Compound; Space group; Method; Median energy of the optical transitions [eV]
YBi5Sc2O12; P1; HSE06; 7.270
RaAlSiH; P3m1; GGA-PBEsol; 2.588
MgAs4; P21/c; r2SCANh; 4.409
NaSbSeS; P2/m; GGA-PBEsol; 3.291